low-cristobalite SiO2 (101) facet terminated by single silanols at 4.9/nm², surface O atom (bonded to Si, and to Al of the adsorbate; 0.3 Å below the adsorbate-free surface's top heavy atom) beside the adsorbed product of the step O-AlMe(OiPr)* + H2O → O-Al(OH)(OiPr)* + CH4 (earlier: AlMe2(OiPr) monomer binds at O-H and loses Me as CH4), areal coverage of 0.61 per square nanometer | r2SCAN ΔSCF on r2SCAN+rVV10 geometries (remark: its lab check passed, but had no case like this; the product may have lower forms) | oxygen 1s ionisation energy referred to the adsorbate-free surface's vacuum level after calibration against a single measured line 536.94 eV | O 1s CLS relative to the substrate component -1.04 eV | O 1s initial-state shift vs. the substrate line -1.01 eV | O 1s final-state shift vs. the substrate line -0.03 eV